| Compound | Symmetry | Functional | Result |
|---|---|---|---|
| manganese gallate | No. 74 | r2SCAN+U | electron density of states mass 0.27 m_e; effective density of conduction states at 300 K 3.5e+18 per cm³; distance to the next conduction band of its spin 2.58 eV; hole mass 2.2 m_e; hole density of states mass 5.6 m_e; effective density of valence states at 300 K 3.3e+20 per cm³ |
| LiAgPuO<sub>4</sub> | No. 74 | r²SCAN | electron density of states mass 18 m_e; effective density of conduction states at 300 K 2e+21 per cm³; distance to the next conduction band of its spin 0.00 eV; hole mass 3.8 m_e; hole density of states mass 4.6 m_e; effective density of valence states at 300 K 2.5e+20 per cm³ |
| C<sub>18</sub>H<sub>18</sub>Cl<sub>2</sub>N<sub>2</sub> | No. 14 | r2SCAN+rVV10 | electron density of states mass 7.1 m_e; effective density of conduction states at 300 K 4.7e+20 per cm³; distance to the next conduction band 0.00 eV; hole mass 5.9 m_e; hole density of states mass 6.1 m_e; effective density of valence states at 300 K 3.8e+20 per cm³ |
| Cs3Li2I5 | Imm2 | r2SCAN+rVV10 | electron density of states mass 0.59 m_e; effective density of conduction states at 300 K 1.1e+19 per cm³; distance to the next conduction band 0.09 eV; hole mass 1.6 m_e; hole density of states mass 1.5 m_e; effective density of valence states at 300 K 4.5e+19 per cm³ |
| K<sub>3</sub>Ta<sub>2</sub>MoO<sub>9</sub> | No. 12 | r2SCAN+U | electron density of states mass 1.4 m_e; effective density of conduction states at 300 K 4.4e+19 per cm³; distance to the next conduction band of its spin 0.04 eV; hole mass 1.6 m_e; hole density of states mass 4.2 m_e; effective density of valence states at 300 K 2.1e+20 per cm³ |
| Fe4(PO4)3(OH)3 | C2/c | r2SCAN+U | electron density of states mass 20 m_e; effective density of conduction states at 300 K 2.2e+21 per cm³; distance to the next conduction band of its spin 0.00 eV; hole mass 2.7 m_e; hole density of states mass 3.5 m_e; effective density of valence states at 300 K 1.7e+20 per cm³ |
| NaTlCoCl<sub>4</sub> | No. 11 | r2SCAN+U+rVV10 | electron density of states mass 14 m_e; effective density of conduction states at 300 K 1.3e+21 per cm³; distance to the next conduction band of its spin 0.00 eV; hole mass 2.9 m_e; hole density of states mass 4.2 m_e; effective density of valence states at 300 K 2.1e+20 per cm³ |
| CaPdTeO<sub>6</sub> | No. 163 | r²SCAN | electron density of states mass 13 m_e; effective density of conduction states at 300 K 1.2e+21 per cm³; distance to the next conduction band 0.00 eV; hole mass 5.1 m_e; hole density of states mass 13 m_e; effective density of valence states at 300 K 1.1e+21 per cm³ |
| CsCoTiSe3 | P21/m | r2SCAN+rVV10 | electron density of states mass 1.9 m_e; effective density of conduction states at 300 K 6.4e+19 per cm³; distance to the next conduction band of its spin 0.07 eV; hole mass 2.6 m_e; hole density of states mass 4.3 m_e; effective density of valence states at 300 K 2.2e+20 per cm³ |
| Li<sub>2</sub>CaZnF<sub>6</sub> | No. 146 | r²SCAN | electron density of states mass 0.63 m_e; effective density of conduction states at 300 K 1.3e+19 per cm³; distance to the next conduction band 2.89 eV; hole mass 17 m_e; hole density of states mass 21 m_e; effective density of valence states at 300 K 2.4e+21 per cm³ |
| CaSO4 | Pmn21 | r²SCAN | electron density of states mass 0.51 m_e; effective density of conduction states at 300 K 9.2e+18 per cm³; distance to the next conduction band 1.03 eV; hole mass 3.5 m_e; hole density of states mass 4.7 m_e; effective density of valence states at 300 K 2.5e+20 per cm³ |
| Cs<sub>3</sub>Ce<sub>2</sub>AcS<sub>6</sub> | No. 12 | r2SCAN+rVV10 | electron density of states mass 1.4 m_e; effective density of conduction states at 300 K 4.2e+19 per cm³; distance to the next conduction band of its spin 0.15 eV; hole density of states mass 30 m_e; effective density of valence states at 300 K 4e+21 per cm³; distance to the next valence band of its spin 2.02 eV |
| Ni<sub>2</sub>GaO<sub>2</sub>(BO<sub>3</sub>) ludwigite | - | r2SCAN+U | electron density of states mass 8.2 m_e; effective density of conduction states at 300 K 5.9e+20 per cm³; distance to the next conduction band of its spin 0.02 eV; hole mass 3.0 m_e; hole density of states mass 4.4 m_e; effective density of valence states at 300 K 2.3e+20 per cm³ |
| Na<sub>2</sub>UV<sub>2</sub>O<sub>6</sub> | No. 12 | r2SCAN+U | electron density of states mass 5.9 m_e; effective density of conduction states at 300 K 3.6e+20 per cm³; distance to the next conduction band of its spin 1.22 eV; distance to the conduction bottom of the other spin 1.31 eV; hole mass 2.5 m_e; hole density of states mass 4.4 m_e |
| Rb2SrCeS4 | P2/m | r2SCAN+rVV10 | electron density of states mass 29 m_e; effective density of conduction states at 300 K 4e+21 per cm³; distance to the next conduction band 0.00 eV; hole mass 1.3 m_e; hole density of states mass 1.2 m_e; effective density of valence states at 300 K 3.5e+19 per cm³ |
| Cd<sub>3</sub>ZnTe<sub>4</sub> | No. 121 | r2SCAN+rVV10 | electron density of states mass 0.099 m_e; effective density of conduction states at 300 K 7.8e+17 per cm³; distance to the next conduction band 1.39 eV; hole mass 0.57 m_e; hole density of states mass 1.4 m_e; effective density of valence states at 300 K 4.3e+19 per cm³ |
| Au(AsF<sub>6</sub>)F | No. 14 | r2SCAN+rVV10 | electron density of states mass 8.9 m_e; effective density of conduction states at 300 K 6.6e+20 per cm³; distance to the next conduction band of its spin 0.00 eV; hole mass 5.3 m_e; hole density of states mass 10 m_e; effective density of valence states at 300 K 8.4e+20 per cm³ |
| LiAc<sub>3</sub>Ti<sub>2</sub>O<sub>9</sub> | No. 164 | r²SCAN | electron density of states mass 2.2 m_e; effective density of conduction states at 300 K 8.4e+19 per cm³; distance to the next conduction band 0.05 eV; hole mass 1.8 m_e; hole density of states mass 3.4 m_e; effective density of valence states at 300 K 1.6e+20 per cm³ |
| Ca<sub>3</sub>AlSb<sub>3</sub> | No. 62 | r2SCAN+rVV10 | electron density of states mass 0.52 m_e; effective density of conduction states at 300 K 9.5e+18 per cm³; distance to the next conduction band 0.08 eV; hole mass 0.44 m_e; hole density of states mass 0.73 m_e; effective density of valence states at 300 K 1.6e+19 per cm³ |
| BiCu<sub>3</sub>Co<sub>4</sub>O<sub>12</sub> | No. 204 | r2SCAN+U | electron density of states mass 5.9 m_e; effective density of conduction states at 300 K 3.6e+20 per cm³; distance to the next conduction band 0.00 eV; hole mass 5.0 m_e; hole density of states mass 6.6 m_e; effective density of valence states at 300 K 4.3e+20 per cm³ |
| LiAlGeS<sub>4</sub> | No. 82 | r²SCAN | electron density of states mass 0.78 m_e; effective density of conduction states at 300 K 1.7e+19 per cm³; distance to the next conduction band 1.05 eV; hole mass 2.7 m_e; hole density of states mass 8.8 m_e; effective density of valence states at 300 K 6.6e+20 per cm³ |
| Sc<sub>2</sub>(SeO<sub>3</sub>)<sub>3</sub>·3H<sub>2</sub>O | No. 161 | r²SCAN | electron density of states mass 9.7 m_e; effective density of conduction states at 300 K 7.5e+20 per cm³; distance to the next conduction band 0.00 eV; hole mass 13 m_e; hole density of states mass 16 m_e; effective density of valence states at 300 K 1.5e+21 per cm³ |
| CaCd<sub>2</sub>F<sub>6</sub> | No. 136 | r²SCAN | electron density of states mass 0.53 m_e; effective density of conduction states at 300 K 9.8e+18 per cm³; distance to the next conduction band 1.27 eV; hole mass 3.3 m_e; hole density of states mass 11 m_e; effective density of valence states at 300 K 9.7e+20 per cm³ |
| RbPu2O7 | Imma | r²SCAN | electron density of states mass 4.0 m_e; effective density of conduction states at 300 K 2e+20 per cm³; distance to the next conduction band of its spin 0.23 eV; distance to the conduction bottom of the other spin 0.44 eV; hole mass 4.0 m_e; hole density of states mass 3.3 m_e |